Compound; Symmetry; System; Functional; Remark; Result
Y2Ag2Cd3; C2/m; on the lattice of Y2Ag2Al3; DFT (LDA); -; density of states within about 0.2 eV of the Fermi energy 0.707 states/eV per atom
MnNiO₈Se₂; #164; -; MACE-MPA-0 (machine-learned potential); not the ground state; "polycrystalline shear modulus in the Voigt-Reuss-Hill approximation 25.09 GPa; VRH Young's modulus 68.49 GPa; C11 142.5 GPa; C12 80.55 GPa; C13 54.65 GPa; C33 110.8 GPa"